Computed values

Q: What does DFT-PBE give for MnNi2Pt (P4/mmm)?
A: The formation energy is -0.22 eV per atom.